DFT results

MS1 run on Co₃PtNb₂ (space group R3̄m, rhombohedral), +2% uniaxial strain along [1-100], other dimensions held finished: density of states within about 0.2 eV of the Fermi energy = 1.208 states/eV per atom
GGA-PBEsol run on Co3Au3Ag2 (space group Pm) finished: density of states within about 0.4 eV of the Fermi energy = 1.104 states/eV per atom, largest on-site spin moment = 1.871 Bohr magnetons
r²SCAN run on Ti₂ZrSi₂ (space group P4/mbm, tetragonal), -1% uniaxial strain along [001] finished: average transverse strain = 0.245 %
r2SCAN+D3(BJ) run on Nb₅Te₂ (space group I4/mmm, tetragonal) finished: lowest ω_opt(Γ) (< 0 if imaginary) = 13.06 1/cm
HSE run on Li₃Pt₄Mn (space group Pmmm, orthorhombic) finished: density of states within about 0.2 eV of the Fermi energy = 0.244 states/eV per atom, spin polarization around the Fermi energy = -4.64 %, largest on-site spin moment = 4.392 Bohr magnetons
PET-OMat-S (machine-learned potential) run on Co₂NiHf₃ (space group P3̄m1, trigonal) finished: c44 = 19.98 GPa, Voigt-Reuss-Hill Poisson ratio ν_VRH = 0.422, polycrystalline P-wave velocity = 3.820 km s⁻¹, aggregate shear-wave velocity V_S = 1.403 km s⁻¹, Debye temperature from elastic constants = 189.2 K
GW (G0W0 from r2SCAN) run on Si₇Ge₂Sn₅ (space group R3m, rhombohedral), at 4 GPa finished: calculated direct band gap = 0.647 eV
GGA-PBEsol run on Al₃Ga₂P₅ (space group Cm, monoclinic), +0.75% uniaxial strain along [100] finished: median optical excitation energy = 4.521 eV, E(ε) − E(0) = 0.489 meV atom⁻¹, uniaxial stress (tension positive) = 1.086 GPa